r2SCAN on r2SCAN+rVV10 geometries predicts that an O atom (in C13H17HfO4; bonded to C and O; one of 2 alike) of the adsorbed product of the step O-Hf(MeCp)2(OMe)* + O3 → O-Hf(MeCp)(OMe)(MeCpO3)* (earlier: Hf(MeCp)2Me(OMe) binds at O-H and loses Me as CH4) on silanol-terminated SiO2 (α-cristobalite, (101) face) with 4.9 single ≡Si–OH sites per nm² (θ = 0.61 nm⁻²) (remark: the product may have lower forms) has an initial-state Bader charge of O (no core hole) of -0.55 e and a max–min spread in initial-state O 1s chemical shifts among like atoms of 0.25 eV.